Computed values

With r2SCAN on r2SCAN+rVV10 geometries, we obtain for a B atom (in BCl2; bonded to 2 Cl, and to C of the surface) of reacted BCl3 (split into CH3BCl2 (with CH3 from the slab, with no bond to the surface) and Cl (on Si)) on α-cristobalite SiO2 (101) with a trimethylsiloxy grafting density of 2.4 nm⁻² and a surface OH density of 2.4 nm⁻² (surface coverage 0.61 nm⁻²) (remark: one of several forms of this termination; other products may be lower) a Bader charge of B (ground state) of 2.02 e. Calculations on a B atom (in BCl2H5HfN3; bonded to 2 N and 2 Cl) of the adsorbed product of the step Hf-N-H* + BCl3 → Hf-N-BCl2* + HCl (earlier: HfCl4 binds at N-H and loses Cl as HCl, then NH3 replaces the grafted group's Cl with NH2, releasing HCl (three times)) on β-Si3N4(0001) with 6.0 NH2 and 6.0 NH per nm² (coverage 0.67 per nm²) with r2SCAN on r2SCAN+rVV10 geometries (remark: the product may have lower forms) yield a Bader charge of B (ground state) of 2.13 e, a Bader charge of B (with the core hole, counting its charge) of 1.00 e and an adsorbate's gain of Bader electrons with the core hole (which overstates the charge transfer) of 0.18. Calculations on a B atom (in BCl; bonded to Cl, and to 2 O of the surface) of the adsorbed product of the step O-H* + O-BCl2* → (O)2BCl* + HCl (earlier: BCl3 binds at O-H and loses Cl as HCl) on hydroxylated alpha-phase Al2O3 (0001) with 15.3 × 10¹⁴ bridging OH groups per cm² (surface coverage 0.73 nm⁻²) with r2SCAN on r2SCAN+rVV10 geometries (remark: the product may have lower forms) yield a Bader charge of B (ground state) of 2.28 e, a Bader charge of B (with the core hole, counting its charge) of 1.66 e and an adsorbate's gain of Bader electrons with the core hole (which overstates the charge transfer) of 0.93. With r2SCAN, we obtain for the H_i-H_i associate in cubic boron nitride (net charge 0 e) a Bader charge of B (one atom 0.2 Å from the defect's centre) of 2.04 e, a Bader charge of N (mean over 3 atoms 1.5 Å from the defect's centre) of -2.18 e, a Bader charge of N (one atom 2.3 Å from the defect's centre) of -1.87 e, a Bader charge of B (mean over 3 atoms 2.3 Å from the defect's centre) of 2.19 e, a Bader charge of N (mean over 3 atoms 2.7 Å from the defect's centre) of -2.19 e and a Bader charge of B (mean over 3 atoms 3.0 Å from the defect's centre) of 2.20 e.